First-principles data

Co (space group Fm-3m), Ti-O pair (Ti on Co's site and interstitial O), 108-site supercell, 3.96 Å separation, 1 shared host neighbour, O coordinated by 6 Co, antiparallel moments
functional: RPBE on rescaled r2SCAN geometries
remark: not checked against measurements
binding energy Eb (positive values indicate an attractive interaction): -0.015 eV